Calculated properties

PBE0-D3(BJ) run on gas-phase reaction Ti(GeH3)Cl3 → TiCl3 + GeH3 finished: Ti-Ge bond length to the leaving ligand in the reactant = 2.579 Å, total Wiberg-Mayer bond order to the leaving ligand = 0.92, relaxed force constant (1/compliance constant) of the scissile bond = 117 N/m, sum of Bader atomic charges over the leaving ligand in the reactant = -0.14 e, bond snapping energy (electronic, unrelaxed fragments) = 170 kJ mol⁻¹